First-principles data

When the reaction HCHO* → CH2* + O* on Al/Rh-terminated RhAl(110) is calculated with rev-vdW-DF2 (remark: this method missed its lab check), the activation barrier from the adsorbed reactant is 0.51 eV and the energy of the transition state relative to the gas-phase reactant is -0.72 eV.
We ran r2SCAN ΔSCF on r2SCAN+rVV10 geometries on a C atom (in C16H41HfN4; bonded to 3 H and C; 2.5 Å above the adsorbate-free surface's top heavy atom) of reacted Hf(NEt2)4 (turned into C16H41HfN4 (with H from the slab, on O)) on hydroxylated α-cristobalite SiO2(101) (single silanols, 4.9 OH/nm²) (coverage 0.61 per nm²) (remark: its lab check passed, but had no case like this; other products may be lower) and found that its core-level C 1s binding energy (from the vacuum level of the adsorbate-free surface, calibrated to one measured line) is 290.60 eV.